r2SCAN+rVV10 gives a C atom (in C12H27HfO3; bonded to O and 3 C; one of 3 alike) of the adsorbed product of the step O-H* + Hf(OtBu)4 → O-Hf(OtBu)3* + tBuOH on (-111)-oriented monoclinic HfO<sub>2</sub> after surface hydroxylation (2.3 × 10¹⁴ terminal and 2.3 × 10¹⁴ bridging OH groups/cm²) (coverage 0.76 per nm²) (remark: the product may have lower forms) a bond length C-O of 1.46 Å, a shortest bond length C-C of 1.52 Å, a longest bond length C-C of 1.53 Å and a height above the adsorbate-free surface's top heavy atom of 1.8 Å.

r2SCAN+rVV10 gives a C atom (bonded to O and Mo; one of 3 alike) of intact adsorbed Mo(CO)6 on bare RuAl(110) (coverage 1.00 per nm²) (remark: at best metastable, as a reacted form is lower) a bond length C-O of 1.14 Å, a bond length C-Mo of 2.01 Å and a height above the adsorbate-free surface's top heavy atom of 3.8 Å.

r2SCAN+rVV10 predicts that a C atom (bonded to O and 2 C) of intact adsorbed acetone on Ru(0001)-p(2×2)-O (θ = 1/4, hcp sites) (coverage 0.99 per nm²) has a bond length C-O of 1.23 Å, a bond length C-C of 1.49 Å and a height above the adsorbate-free surface's top heavy atom of 2.0 Å.